| formula | system | theory | remark | result |
|---|---|---|---|---|
| a-Si3N4 with 4.3 NH2/nm² and 4.3 NH/nm² | reaction N-H* + HfCl4 → N-HfCl3* + HCl at a full inhibitor layer of benzoic acid (bound by PhCOOH + NH2* → C7H5O2* + NH3; 4.3 per nm²), less one molecule per cell,, surface cell area 1.16 nm² | r2SCAN+rVV10 | one patch of a glass that a learned potential made; the slab has a lower form | reacting Hf···N separation at the transition state 2.07 Å; reacting N···H separation at the transition state 1.96 Å; reacting Hf···Cl separation at the transition state 3.28 Å; reacting H···Cl separation at the transition state 1.33 Å |
| amorphous HfO2 with 6.7 OH per nm² | reaction [C6H6N]* + Hf(MeCp)2Me(OMe) → Me* + [C6H6N]Hf(MeCp)2(OMe) (Hf(MeCp)2Me(OMe) = methoxo(methyl)bis(methylcyclopentadienyl)hafnium) at a full inhibitor layer of aniline (bound by aniline + OH* → C6H6N* + H2O; 4.2 per nm²), less one molecule per cell,, 1.19 nm² cell | r2SCAN+rVV10 | one patch of a glass that a learned potential made | shorter forming-or-breaking Hf-N distance at the TS 2.23 Å; transition-state Hf-N distance of the reacting pairs, longer of the two 3.24 Å; shorter forming-or-breaking C-Hf distance at the TS 2.46 Å; transition-state C-Hf distance of the reacting pairs, longer of the two 2.71 Å |
| bare W(110) surface | reaction [C5H14NSi]* + HfCp(OMe)3 → OMe* + [C5H14NSi]Hf(C5H5)(OMe)2* (HfCp(OMe)3 = (cyclopentadienyl)trimethoxohafnium) at a full inhibitor layer of (dimethylamino)trimethylsilane (bound by SiMe3(NMe2) → SiC5H14N* + ½ H2; 2.0 per nm²), surface cell area 1.48 nm² | r2SCAN+rVV10 | - | reacting Hf···N separation at the transition state 2.42 Å; reacting Hf···O separation at the transition state 2.61 Å; reacting O···W separation at the transition state 2.24 Å |
| bare Pt(111) surface | reaction [C5H14NSi]* + Hf(NMe2)4 → NMe2* + [C5H14NSi]Hf(NMe2)3* (Hf(NMe2)4 = tetrakis(dimethylamido)hafnium) at a full inhibitor layer of (dimethylamino)trimethylsilane (bound by SiMe3(NMe2) → SiC5H14N* + ½ H2; 1.8 per nm²), surface cell area 1.67 nm² | r2SCAN+rVV10 | - | shorter forming-or-breaking Hf-N distance at the TS 2.30 Å; transition-state Hf-N distance of the reacting pairs, longer of the two 2.61 Å; reacting N···Pt separation at the transition state 2.69 Å |